Compound, Symmetry, System, Method, Remark, Result
InSb3Se4Te2, -, sheet, r²SCAN, doubtful, ionization energy 5.70 eV
HfTaN, P4/nmm, "(100) surface, 4.9 Å film", HSE06, -, DOS within ~0.2 eV of EF 0.475 states/eV per atom
AuSn2, C2/c, "(001) surface, 10.7 Å film", r2SCAN+SOC, -, work function φ 4.36 eV
monoclinic Ba2CaPt7B2, C2/m, "Ca_Pt^{0} defect (13-fold site), 36-atom cell", r2SCAN-L, -, DOS within ~0.4 eV of EF 0.298 states/eV per atom
SrY2F8, P4/mmm, "neutral F vacancy, 33-atom cell", r²SCAN, -, net spin magnetisation per cell 1 μB; max. atomic spin moment ms 0.065 μB
cubic LaYOs4, F-43m, "Sr_Y defect, 1 in 4", TM, doubtful: it includes the strain energy of another functional's geometry, substitutional energy 2.00 eV
rhombohedral In2S3, R-3c, "Y_In defect, 6.25% Y", HSE06, -, a 6.606 Å; length of lattice vector c 17.73 Å; mean distance between the dopant and its 6 nearest neighbours 2.710 Å; lattice volume change on a per-atom basis 0.926 %
(010)-oriented monoclinic ordered MoSi0.5Ge1.5 surface, Cm, 6.5 Å film, LDA, doubtful: it includes the strain energy of another functional's geometry, E_surf 2.50 J/m²
CsCdZn3As3, Pmm2, "Ga substituting for Zn (site 2 of 3), 1 in 12", LDA, doubtful: it includes the strain energy of another functional's geometry, substitutional energy 0.17 eV
(10-10)-oriented rhombohedral MgYSc2Zn4 surface, R-3m, 4.1 Å film, PBEsol, -, DOS within ~0.2 eV of EF 1.002 states/eV per atom
orthorhombic Ba2CuGa7, Cmm2, "Cd_Ga defect (site 2 of 5), 1 in 21", r²SCAN, -, substitutional energy 0.41 eV
WPdNi2Ge2, P4mm, "neutral B interstitial, 24-atom cell, from the pure elements", optB86b-vdW, doubtful: it includes the strain energy of another functional's geometry, E_f 1.05 eV